Calculated properties

Q: What does r2SCAN on HSE06 geometries give for calcium replacing aluminum next to an oxygen-site vacancy in alpha-alumina (#167) (charge 0, spin 1/2, about C1 symmetry, nucleus: Al with 5 O at 1.80 to 1.97 Å, 2.91 Å from the atom with the most spin)?
A: The quadrupole coupling eQVzz/h of ²⁷Al is 3.46 MHz and the net spin on the atom (in its Voronoi cell) is 0.158 electrons.

Q: What does r2SCAN on HSE06 geometries give for scandium replacing aluminum next to titanium replacing aluminum in wurtzite aluminum nitride (#186) (charge -1, spin 1, about Cs symmetry, nucleus: Al with 4 N at 1.84 to 1.90 Å, 3.16 Å from the atom with the most spin, mean of 2 alike)?
A: The quadrupole coupling eQVzz/h of ²⁷Al is -3.37 MHz and the net spin on the atom (in its Voronoi cell) is 0.006 electrons.